{"formula": "atomic Cl adsorbate/tetragonal MoSi2(112) (Si-terminated)", "xc": "detailed balance with unit sticking on optB88-vdW//rev-vdW-DF2", "remark": "the same calculation in rev-vdW-DF2 missed its lab check on binding energies", "log10 k_des (s⁻¹) at 200 °C": -25.6, "log10 k_des (s⁻¹) at 300 °C": -18.7, "log10 k_des (s⁻¹) at 400 °C": -13.8}
{"formula": "CH3CH(CH3)NCHCHNH/NiSi(111) with mixed Ni/Si termination", "xc": "detailed balance with unit sticking on RPBE//rev-vdW-DF2", "remark": "the same calculation in rev-vdW-DF2 missed its lab check on binding energies; the surface itself rearranges", "log10 k_des (s⁻¹) at 200 °C": 0.8, "log10 k_des (s⁻¹) at 300 °C": 4.3, "log10 k_des (s⁻¹) at 400 °C": 6.6}
{"formula": "TiF3 adsorbed on Si-terminated C54-TiSi2(111)", "xc": "detailed balance with unit sticking on rev-vdW-DF2", "remark": "this method missed its lab check on binding energies", "log10 k_des (s⁻¹) at 200 °C": -1.5, "log10 k_des (s⁻¹) at 300 °C": 1.6, "log10 k_des (s⁻¹) at 400 °C": 3.7}
{"formula": "RhCl3 on MnP-type RhSi(011), Si-terminated, in the b < a < c axis setting", "xc": "detailed balance with unit sticking on RPBE//rev-vdW-DF2", "remark": "the same calculation in rev-vdW-DF2 missed its lab check on binding energies; some starts fell apart, so it may be short-lived", "log10 k_des (s⁻¹) at 200 °C": -17.0, "log10 k_des (s⁻¹) at 300 °C": -10.9, "log10 k_des (s⁻¹) at 400 °C": -6.6}
{"formula": "BHBr2 adsorbed on Mo(110)", "xc": "detailed balance with unit sticking on r2SCAN+rVV10//rev-vdW-DF2", "remark": "the same calculation in rev-vdW-DF2 missed its lab check on binding energies; some starts fell apart, so it may be short-lived", "log10 k_des (s⁻¹) at 200 °C": -14.8, "log10 k_des (s⁻¹) at 300 °C": -9.3, "log10 k_des (s⁻¹) at 400 °C": -5.4}
{"formula": "Al(CH3)Br2/Al3Sc(111) with mixed Al/Sc termination", "xc": "detailed balance with unit sticking on RPBE//rev-vdW-DF2", "remark": "the same calculation in rev-vdW-DF2 missed its lab check on binding energies; some starts fell apart, so it may be short-lived", "log10 k_des (s⁻¹) at 200 °C": 7.6, "log10 k_des (s⁻¹) at 300 °C": 9.2, "log10 k_des (s⁻¹) at 400 °C": 10.3}
{"formula": "CH3CCH/HfN(100) with mixed Hf/N termination", "xc": "detailed balance with unit sticking on rev-vdW-DF2", "remark": "this method missed its lab check on binding energies; the program warned about an electronic state", "log10 k_des (s⁻¹) at 200 °C": -0.5, "log10 k_des (s⁻¹) at 300 °C": 2.4, "log10 k_des (s⁻¹) at 400 °C": 4.5}
{"formula": "adsorbed SiI3CH3 on Si-terminated TaSi2(10-12)", "xc": "detailed balance with unit sticking on r2SCAN+rVV10//rev-vdW-DF2", "remark": "the same calculation in rev-vdW-DF2 missed its lab check on binding energies", "log10 k_des (s⁻¹) at 200 °C": 10.9, "log10 k_des (s⁻¹) at 300 °C": 11.9, "log10 k_des (s⁻¹) at 400 °C": 12.6}
{"formula": "Al(N(CH3)2)2Cp adsorbed on Al-terminated Al3Ti(110)", "xc": "detailed balance with unit sticking on r2SCAN+rVV10//rev-vdW-DF2", "remark": "the same calculation in rev-vdW-DF2 missed its lab check on binding energies", "log10 k_des (s⁻¹) at 200 °C": -8.4, "log10 k_des (s⁻¹) at 300 °C": -3.3, "log10 k_des (s⁻¹) at 400 °C": 0.3}
{"formula": "AlH3 adsorbed on Al-terminated θ-CuAl2(001)", "xc": "detailed balance with unit sticking on r2SCAN+rVV10//rev-vdW-DF2", "remark": "the same calculation in rev-vdW-DF2 missed its lab check on binding energies", "log10 k_des (s⁻¹) at 200 °C": -6.0, "log10 k_des (s⁻¹) at 300 °C": -2.0, "log10 k_des (s⁻¹) at 400 °C": 0.8}
{"formula": "AlCl2F/NiAl(110) with mixed Al/Ni termination", "xc": "detailed balance with unit sticking on optB88-vdW//rev-vdW-DF2", "remark": "the same calculation in rev-vdW-DF2 missed its lab check on binding energies", "log10 k_des (s⁻¹) at 200 °C": -1.7, "log10 k_des (s⁻¹) at 300 °C": 1.5, "log10 k_des (s⁻¹) at 400 °C": 3.7}
{"formula": "HBr adsorbed on Si-terminated tetragonal WSi2(112)", "xc": "detailed balance with unit sticking on rev-vdW-DF2", "remark": "this method missed its lab check on binding energies", "log10 k_des (s⁻¹) at 200 °C": 11.5, "log10 k_des (s⁻¹) at 300 °C": 11.9, "log10 k_des (s⁻¹) at 400 °C": 12.2}
{"formula": "adsorbed NbI4 on Si-terminated NbSi2(10-12)", "xc": "detailed balance with unit sticking on r2SCAN+rVV10//rev-vdW-DF2", "remark": "the same calculation in rev-vdW-DF2 missed its lab check on binding energies; the surface itself rearranges", "log10 k_des (s⁻¹) at 200 °C": -27.6, "log10 k_des (s⁻¹) at 300 °C": -19.6, "log10 k_des (s⁻¹) at 400 °C": -14.0}
{"formula": "WO2Cl2(ads) on W(110)", "xc": "detailed balance with unit sticking on optB88-vdW//rev-vdW-DF2", "remark": "the same calculation in rev-vdW-DF2 missed its lab check on binding energies; a pose with a barely broken bond is lower; some starts fell apart, so it may be short-lived", "log10 k_des (s⁻¹) at 200 °C": -24.8, "log10 k_des (s⁻¹) at 300 °C": -17.4, "log10 k_des (s⁻¹) at 400 °C": -12.2}
{"formula": "N2H4/TiN(100) with mixed N/Ti termination", "xc": "detailed balance with unit sticking on optB88-vdW//rev-vdW-DF2", "remark": "the same calculation in rev-vdW-DF2 missed its lab check on binding energies", "log10 k_des (s⁻¹) at 200 °C": 5.8, "log10 k_des (s⁻¹) at 300 °C": 7.7, "log10 k_des (s⁻¹) at 400 °C": 9.0}
{"formula": "AlH3(N(CH3)3) on the Al/Ir termination of IrAl(110)", "xc": "detailed balance with unit sticking on r2SCAN+rVV10//rev-vdW-DF2", "remark": "the same calculation in rev-vdW-DF2 missed its lab check on binding energies", "log10 k_des (s⁻¹) at 200 °C": -27.2, "log10 k_des (s⁻¹) at 300 °C": -19.5, "log10 k_des (s⁻¹) at 400 °C": -14.2}